Simulation summary

DFT (r2SCAN) run on B20 ruthenium monosilicide, Au_{i} finished: nearest-neighbor Au-Si distance (charge state +1) = 2.22 Å, nearest-neighbor Au-Si distance (charge state 0) = 2.22 Å, nearest-neighbor Au-Si distance (charge state -1) = 2.21 Å